Simulation summary

| Crystal | Symmetry | System | Functional | Remark | Theoretical direct band gap [eV] | experiment |
|---|---|---|---|---|---|---|
| Ba2TiSnO6 | P4mm | - | DFT-PBEsol | - | 3.009 | - |
| Y<sub>4</sub>O<sub>4</sub>SeTe | #12 | constrained to the Sb<sub>4</sub>O<sub>4</sub>SeTe lattice | PBE+D3(BJ) | - | 1.730 | - |
| ZrOS (zirconium oxysulfide) | #115 | - | GW (G₀W₀@PBE) | - | 2.285 | - |
| LuScAl<sub>2</sub>O<sub>6</sub> | #44 | - | DFT-PBEsol | - | 3.800 | - |
| NaCl-type lithium hydride | - | under uniaxial strain of +2% in the [111] direction | PBE+D3(BJ) | - | 2.905 | - |
| SiGe<sub>3</sub>C<sub>4</sub> | #215 | -3% isotropic strain within the (111) plane | DFT (LDA) | - | 1.517 | - |
| Li<sub>2</sub>HfMoO<sub>6</sub> | #148 | - | DFT (LDA) | - | 2.433 | - |
| antifluorite rubidium telluride | #225 | - | RPBE | - | 2.095 | - |
| KLaTi<sub>2</sub>O<sub>6</sub> | #25 | - | DFT-r2SCAN | - | 2.469 | - |
| alpha-rhombohedral boron | - | -2.4% equibiaxial strain in (10-10), other strain components zero | DFT-HSE06 | - | 2.273 | B (amorphous): smallest direct gap 2.08 eV (298 K, onset of direct absorption, tentative assignment, 0.37 um film, optical absorption) |
| BiSbTe<sub>2</sub> | #156 | -1.2% isotropic strain within the (0001) plane | PBE0@PBE | doubtful: the step to a band edge, which was taken from another method's bands, may not hold here | 0.503 | - |
| cubic SrF2 | Fm-3m | +2.4% biaxial strain in the (110) plane, other dimensions held | PBE+D3(BJ) | - | 6.610 | - |
| InAlO<sub>3</sub> | #8 | -1% isotropic strain within the (001) plane | PBE0@PBE | - | 4.429 | - |
| Sn<sub>2</sub>S<sub>3</sub>Se | #156 | - | r²SCAN+D3(BJ) | - | 1.488 | - |
| GaB2N3 | Imm2 | - | DFT-PBEsol | - | 3.074 | - |
| KBr (potassium bromide) | #225 | constrained to the KCl lattice | PW91 | - | 4.725 | unstrained KBr (NaCl structure, Fm-3m): band gap 7.5 eV (approximate value) |